orthorhombic CaCuO₂ [Pmmn] was studied in hybrid DFT (HSE06), where its net moment equals 0.25 μB per atom.